Simulation summary

Ba2MgP2 [Cmc21] was studied in r2SCAN + spin-orbit coupling, where its undoped Seebeck coefficient (600 K) equals -426 μV/K and its undoped Seebeck coefficient (900 K) equals -364 μV/K.
Within r2SCAN + spin-orbit coupling, ScSb3S6 [P21/m] (remark: The undoped crystal's own electrons and holes change the coefficient by 10 μV/K or more up to 10¹⁸ per cm³ at 900 K, and the second set's often at heavier doping and lower temperature too. Those values hang on the gap, and on giving electrons and holes the same relaxation time. r2SCAN usually makes a gap too narrow. HSE06 gives these bands a gap of 1.38 eV) is found to have a undoped Seebeck coefficient (600 K) of -143 μV/K and a undoped Seebeck coefficient (900 K) of -89 μV/K.
Within HSE06 + spin-orbit coupling, SrCaZnSbP [Cmc21, No. 36] is found to have a undoped Seebeck coefficient (a, 300 K) of 696 μV/K, a undoped Seebeck coefficient (a, 600 K) of 370 μV/K, a undoped Seebeck coefficient (a, 900 K) of 263 μV/K, a undoped Seebeck coefficient (b, 300 K) of 442 μV/K, a undoped Seebeck coefficient (b, 600 K) of 326 μV/K and a undoped Seebeck coefficient (b, 900 K) of 264 μV/K.
RhAsP [P21/c, No. 14] was studied in r2SCAN + spin-orbit coupling (remark: The undoped crystal's own electrons and holes change the coefficient by 10 μV/K or more up to 10¹⁸ per cm³ at 600 K and up to 10¹⁹ at 900 K, and the second set's often at heavier doping and lower temperature too. Those values hang on the gap, and on giving electrons and holes the same relaxation time. r2SCAN usually makes a gap too narrow. HSE06 gives these bands a gap of 0.87 eV), where its undoped Seebeck coefficient (best conducting, 300 K) equals 826 μV/K, its undoped Seebeck coefficient (best conducting, 600 K) equals 409 μV/K, its undoped Seebeck coefficient (best conducting, 900 K) equals 281 μV/K, its undoped Seebeck coefficient (second, 300 K) equals 838 μV/K, its undoped Seebeck coefficient (second, 600 K) equals 434 μV/K and its undoped Seebeck coefficient (second, 900 K) equals 296 μV/K.